Calculated properties

According to PBEsol+D3, a sheet of InGaSe2 in P3m1 (1 layer) (remark: doubtful) has an electron affinity (EA) of 4.28 eV.
According to rVV10, a Cl$_{\mathrm{Se}}$ center in Mo$_2$S$_2$SeTe in P3m1 (sublattice concentration 1/4) has a theoretical largest energy gap near the Fermi level of 0.206 eV and a theoretical occupied-unoccupied gap of 0.000 eV.
At the PBEsol level, the (110) face of ordered Hf$_{0.8}$Zr$_{0.2}$C in I4/mmm (6.9 Å slab) shows an E$_{surf}$ of 1.97 J/m^2.
According to HSE06, the (11$\bar{2}$0) face of Pt$_2$NiGe$_4$ in R$\bar{3}$m (3.9 Å slab) (remark: doubtful: the cells may differ in a second way, such as a distortion that only some of them made, so their differences needn't come from the stated change) has a vacuum work function of 4.62 eV.
At the PBEsol level, the (11$\bar{2}$0) face of MnIr$_3$ in P$\bar{6}$m2 (5.4 Å slab) (remark: doubtful) shows a net spin moment of 0.12 μB per atom.
According to PBEsol, a neutral F$_{\mathrm{i}}$ center in InGa$_3$Se$_4$Te$_2$ in Cm (30-atom supercell, referenced to the pure elements) has a formation enthalpy of -2.09 eV.
According to HSE06, Y substituting for Sr in Sr2ScBiO6 in P21/c (1 in 8) has a substitution energy E$_{sub}$ of -1.20 eV.
At the r²SCAN level, the (110) face of NbRhCoGa in F$\bar{4}$3m (10.7 Å slab) shows a net spin moment of 0.31 μB per atom.
According to PBEsol, a Bi$_{\mathrm{As}}$ center in Ra$_2$HgAs$_2$ in P4/mbm (sublattice concentration 1/12) has a density of states within about 0.4 eV of the Fermi energy of 0.396 states/eV per atom.
According to r²SCAN, Cu substituting for Pt in Pt4Ag5 in I4/mmm (1 in 12) (remark: doubtful) has a substitution energy E$_{sub}$ of -0.18 eV.
According to r²SCAN, PtIn$_2$ in Fm$\bar{3}$m has an a-axis lattice constant of 6.406 angstrom, a crystallographic density D$_x$ of 10.73 g/cm³, a mean nearest-neighbor separation of 2.774 angstrom and a shortest interatomic distance d$_{min}$ of 2.774 angstrom. Experimentally, it has a = 6.366 Å (cubic) and a density of 10.94 g/cm³ (damiaoite, given as specific gravity).
According to MEAM (force field), CoPd$_2$ in I4/mmm (remark: without LO-TO splitting) has a top zone-centre optical mode of 290 cm^-1.
At the HISS level, the (11$\bar{2}$0) face of VMoMnFeAl in R3m (6.1 Å slab) (remark: doubtful: it includes the strain energy of another functional's geometry) shows an E$_{surf}$ of 3.15 J/m^2.
At the r²SCAN level, the (110) face of MgAg$_8$Sn$_2$ in C2/m (3.9 Å slab) shows an E$_{surf}$ of 0.89 J/m^2.
According to BEEF-vdW, Cd4Sn4Se5STe2 in I4mm has a theoretical E$_g$ of 0.00 eV.
At the LDA level, Ga$_3$AlPN$_2$As in Pm shows a formation energy referenced to the Pm phases of Ga$_3$AlP$_3$As and Ga$_3$AlN$_3$As of 15.46 meV per atom.
At the PBEsol level, a neutral Ga$_{\mathrm{Mg}}$ center in MgGa$_{12}$ in Im$\bar{3}$ (Mg-rich limit, 52-atom supercell) (remark: doubtful: the cell's symmetry or starting geometry may have kept it from a lower structure) shows a formation enthalpy of 0.54 eV.
At the vdW-DF2 level, a Sc$_{\mathrm{Nb}}$ center (6-fold site) in Nb$_3$Si$_2$ in P4/mbm (sublattice concentration 1/18) shows a density of states within about 0.4 eV of the Fermi energy of 0.567 states/eV per atom.
At the BLYP level, Ti$_2$NbCo$_6$Al$_3$ in Pmm2 shows a density of states within about 0.4 eV of the Fermi energy of 0.791 states/eV per atom.
According to LDA, ScBi$_3$O$_6$ in P2$_1$/c has an atomic volume of 14.2 Å^3/atom.
According to HSE06, the (10-10) surface of Zr6CuAs2 in P-62m (6.4 Å film) has a density of states within about 0.2 eV of the Fermi energy of 1.053 states/eV per atom.
According to r²SCAN, a C$_{\mathrm{N}}$ center (site 8 of 8) in ordered Ga$_{0.75}$Al$_{0.25}$N in P3m1 (4.17% C-doped) (remark: doubtful: the moment doesn't fit the electron count, so bands are partly filled on this k-mesh) has a total magnetization of the cell of 0.870 Bohr magnetons and a highest spin moment of any atom of 0.249 Bohr magnetons.
At the PET-OMAD-S (machine-learned potential) level, a Si$_{\mathrm{P}}$ center (4-fold site) in Sr$_3$Ag$_2$Zn$_2$P$_4$ in P$\bar{3}$m1 (sublattice concentration 1/16) shows a substitution energy E$_{sub}$ of 1.55 eV.
According to WC, the (001) surface of HfTiGe in I4/mmm (7.4 Å film) (remark: doubtful: it includes the strain energy of another functional's geometry) has an E$_{surf}$ of 2.03 J/m^2.